Simulation summary

Formula & Space group & System & Method & Remark & Result \\
\hline
PbCd$_5$S$_6$ & Pm & neutral interstitial S ($\mathrm{S_{i}}$), 24-atom simulation cell, with respect to the elemental phases & HSE06 & doubtful: it includes the strain energy of another functional's geometry & energy of formation 2.26 eV \\
ZrTi$_2$Pt$_3$Si$_3$ & P3m1 & - & BEEF-vdW & - & calculated maximum gap around the Fermi energy 0.979 eV; calculated E$_{gap}$ (HOMO-LUMO) 0.979 eV \\
GaAl$_4$As$_2$Sb$_3$(010) slab & Cm & 4.2 Å thick film & HISS+SOC & - & calculated energy gap 2.33 eV \\
CuAlSe$_2$ & P4$_2$/m & Zn at the Cu position ($\mathrm{Zn_{Cu}}$), substitution level 1/8 & HSE06 & - & cell length a 6.183 Å; c lattice constant 6.163 Å; volume change per atom 2.287 % \\